DFT results

With PBEsol+D3(BJ), we obtain for tetragonal BSb in #136 (+2.4% [110]/[001] shear strain) an electron effective mass of 0.35 m_0.

Calculations on cubic AlN in #216 (at 9 gigapascals) with LDA (remark: doubtful) yield a hole effective mass mh* harmonically averaged over directions of 0.712 m_0.

With HSE06+D3(BJ), we obtain for hexagonal BiSF in #186 (fixed BiSeF cell) a theoretical electronic band gap of 2.33 eV.

Calculations on orthorhombic MnFe3PtNi in #25 with GGA-PBEsol (remark: doubtful) yield a G_Hill of 111.9 GPa, a Young's modulus (Voigt–Reuss–Hill average) of 283.0 GPa, a νH of 0.265, a longitudinal sound speed in the polycrystalline material of 5.564 km/s, a transverse acoustic velocity vT in polycrystalline form of 3.146 km/s and a Debye temperature from elastic constants of 459.4 K.